Calculated properties

compound, symmetry, system, functional, remark, result
substitutional S on the O site near the interface of amorphous HfO₂ on monolayer WS₂, -, "at a depth of 6.0 Å in amorphous HfO₂ from interface 1, 3-fold coordinated by Hf", HSE06+D3(BJ), one site in one model, "net spin moment of the cell at charge +2 0.00 μB; shortest interatomic distance from the S atom to a bonded neighbour, O, charge state +2 1.716 Å; IAO-based partial atomic charge on S at total charge +2 0.05 e"
Ti at the Σ5 (210)[001] symmetric tilt grain boundary in fcc Al, -, "substituting for Al, 1.12 solute atoms per nm²", r²SCAN + Landauer transport, this method missed its lab check on pure metals' clean boundaries; may not be converged, Δγ_GB (specific resistance change from the clean GB) 0.093 fΩ m²; area-normalized resistance 0.530 fΩ m²; average electron reflection coefficient 42.8 %; specific Landauer conductance (per unit area) 0.8077 ×10¹⁵ S/m²
gaseous HfMeCl2, -, name: dichloro(methyl)hafnium, binary-encounter-Bethe (BEB) theory on G0W0 levels//ωB97X-D3(BJ), not checked against measurements, electron-impact ionisation rate coefficient for Maxwellian electrons at kT = 2 eV 5.9e-16 m³/s; electron-impact ionisation rate coefficient for Maxwellian electrons at kT = 3 eV 4.1e-15 m³/s; electron-impact ionisation rate coefficient for Maxwellian electrons at kT = 5 eV 2.4e-14 m³/s; electron-impact ionisation rate coefficient for Maxwellian electrons at kT = 10 eV 1.2e-13 m³/s
"interstitial Au atom in amorphous hydrogenated silicon nitride, a-SiN:H, containing 20 at.% H", -, "net charge +1, mean of the cells", DFT (r2SCAN), the glass is a bond-switching model; the guest binds to a flaw of the glass in some cells, q_Bader(Au) at the starting point of migration -0.68 e; total magnetic moment in the initial state of migration 0.0 μB; minimum Au–neighbour separation at the beginning of the migration path 2.11 Å; E_strain of the glass (initial state of migration) 3.17 eV
fluorine substituting for oxygen in amorphous indium zinc oxide with In:Zn = 1:5, -, "4-fold O site, pre-defect Zn–O distances 1.96/1.99/2.01/2.09 Å", DFT (r2SCAN), a learned potential made the glass; not checked against measurements; one site in one model; includes a lasting rearrangement of the glass, "Fermi level, counted upwards from the conduction band minimum, at which the ion takes two electrons and parts into a neutral O vacancy and a distant ion (charge +1) 1.15 eV"
4H-SiC, P6₃mc, "scandium-on-carbon substitution, 4H polytype, Sc on the hexagonal C site and relaxed off it, resembling an interstitial next to a vacancy, q = +3, 2 unpaired electrons, carrier scattering excluded, 1e20 defects/cm³", PBEsol (partly with r²SCAN force constants) + T-matrix and Boltzmann transport, "the same calculation in r2SCAN missed its lab check on dopants that give free carriers; the defect's scattering is probably a little low; leaves out scattering by the defect's spin or reorientation; from a small supercell, whose images affect the defect strongly", average phonon-defect scattering rate at 2 THz 1.3 ns⁻¹; average phonon-defect scattering rate at 3 THz 12 ns⁻¹; average phonon-defect scattering rate at 4 THz 230 ns⁻¹; average phonon-defect scattering rate at 6 THz 120 ns⁻¹; average phonon-defect scattering rate at 8 THz 200 ns⁻¹; average phonon-defect scattering rate at 12 THz 220 ns⁻¹
Cl loss from SiHCl₃* to give SiHCl₂* and Cl* on the Si-terminated (112) facet of tetragonal-phase MoSi₂ already carrying 19.4 Mo adatoms per nm², -, slab area 1.24 × 10⁻¹⁴ cm² per cell, RPBE//rev-vdW-DF2, the surface itself rearranges; the layer rearranges into a lower form than its reference; a pose with a barely broken bond is lower; an adsorbed state may be short-lived; no saddle was found on the path; further bonds break past the saddle, maximum energy along the proposed path relative to the separately adsorbed products 3.74 eV
AlN(0001) with 0.75 F per top-layer Al atom, -, "Cl atom (bonded to Si, and to Al of the surface; Cl-Si 2.34 Å, Cl-surface Al 2.33 Å; one of 2 alike) of intact adsorbed SiCl4, surface concentration Γ = 1.00 nm⁻²", r²SCAN ΔSCF on r²SCAN+rVV10 geometries, "not checked against measurements; the slab has an unscreened polarization field; at best metastable, as a reacted form is lower; a bond of the surface opens", Cl 2p3/2 binding energy shift relative to Cl bonded to Si in gas-phase SiCl₄ -0.68 eV; initial-state component of the Cl 2p3/2 binding energy shift with respect to Cl bound to Si in gaseous SiCl₄ 0.88 eV; final-state contribution to the Cl 2p3/2 core-level shift relative to Cl bonded to Si in gas-phase SiCl₄ -1.56 eV
HfO₂ on (0001) GaN, -, Ga atom (bonded to 3 N at 1.92 to 1.95 Å and 1 O at 1.97 Å; 4.0 Å from the defect's centre; 0.9 Å into the GaN from the interface at the Ga face (0001) of GaN) at an O vacancy (charge +2; 2.5 Å into the amorphous HfO2 from the interface at the Ga face (0001) of GaN) in a stack, HSE06 ΔSCF, atoms' shifts narrowly missed their lab check; one small model of the interface, shift in the gallium 2p core-electron binding energy from its mean inside the pristine GaN 0.73 eV
gas-phase dissociative ionization e⁻ + MeSH → SMe⁺ (rearranged) + H + 2 e⁻, -, parent molecule: methanethiol, B2GP-PLYP-D3(BJ)//ωB97X-D3(BJ), not checked against measurements, thermochemical threshold at 0 K 11.46 eV
a-HfF₄, -, "ligand transfer F* + In(CH3)3 → CH3* + InF(CH3)2, which hands CH3 to a top Hf atom (originally bonded to 6 F), periodic surface cell, 1.39 nm² in area", ωB97M-V//r²SCAN+rVV10, not checked against measurements; one site of one small amorphous model, "pre-reaction adsorption energy, negative for a bound state -1.16 eV; ΔE (separated reactants → separated products) 1.02 eV; ΔE from separated reactants to adsorbed products, prior to desorption -1.30 eV; desorption energy of the product molecule 2.31 eV"
amorphous oxide with a metal composition of In:Ga:Zn = 1:3:6, -, "O atom (bonded to 1 Ga and 3 Zn; 3.34 Å from the defect) at an O vacancy (charge +2; the missing O was bonded to 1 Ga and 3 Zn; nearest metals Zn at 2.0 Å, Zn at 2.5 Å, Zn at 2.8 Å, Zn at 2.8 Å and Ga at 3.0 Å)", DFT (r2SCAN), "not checked against measurements; a learned potential made the glass; includes a lasting rearrangement of the glass; without the cell's charged background, about 0.2 eV higher per unit of positive charge; with the core hole its sign may differ", initial-state O 1s core-level binding energy shift relative to the O average in the defect-free film 0.84 eV; initial-state ΔBE(O 1s) vs. the same atom without the defect 0.24 eV
zinc blende AlAs, -, "tin-on-aluminum substitution, minimum-energy configuration at every charge state", hybrid DFT (HSE06), not checked against measurements, "variation in defect formation energy with Fermi level at the top of the valence band, charge state +1, isotropic volume change of -1.5% 70 meV; variation in defect formation energy with Fermi level at the top of the valence band, charge state +1, isotropic volume change of +1.5% -66 meV; E_form(ε_biax = -2%) − E_form(ε_biax = 0), (001) plane, q = +1, E_F = E_V 171 meV; E_form(ε_biax = +2%) − E_form(ε_biax = 0), (001) plane, q = +1, E_F = E_V 34 meV; change in defect formation energy at -1% strain under uniaxial stress along [110], charge state +1, Fermi level at the VBM 85 meV; change in defect formation energy at +1% strain under uniaxial stress along [110], charge state +1, Fermi level at the VBM 8 meV"
h-BN, P6₃/mmc, "magnesium-on-boron substitution paired with an oxygen-on-nitrogen substitution, at the measured lattice, charge -1, spin 1/2, about Cs symmetry, nucleus: N with 3 B at 1.45 to 1.50 Å, 4.05 Å from the atom with the most spin, mean of 2 alike", hybrid DFT (HSE06), -, isotropic part of the nitrogen-14 hyperfine tensor 1.21 MHz; ¹⁴N dipolar HFCC A_dip (A∥ = A_iso + 2A_dip) 0.18 MHz; ¹⁴N quadrupole coupling constant e²qQ/h 0.49 MHz; quadrupole asymmetry parameter 0.56; Voronoi spin population of the atom 0.003 electrons; net p-electron spin within the atom's projector augmented-wave sphere 0.001 electrons
reaction Ru(EtCp)2* + H* → Ru(EtCp)* + EtCpH* on Al/Ru-terminated RuAl(110), -, EtCpH: 1-ethylcyclopentadiene, harmonic transition-state theory on r²SCAN+rVV10//rev-vdW-DF2, "the same calculation in rev-vdW-DF2 missed its lab check on barriers; the path may rise further; only an estimate, as no saddle converged; the slab's lower magnetic state isn't used", "log10 of the forward rate constant in s⁻¹ at 200 °C, per site at unit coverages -7.6; log10 of the forward rate constant in s⁻¹ at 300 °C, per site at unit coverages -3.9; log10 of the forward rate constant in s⁻¹ at 400 °C, per site at unit coverages -1.3; common logarithm of the rate constant of the back reaction in s⁻¹ per site, at 300 °C and unit coverages -15.3"
a single O adatom on bare InP(110), -, -, rev-vdW-DF2, the same calculation in r2SCAN+rVV10 missed its lab check on barriers, "activation energy for surface diffusion by hopping, second-lowest-barrier direction 1.907 eV"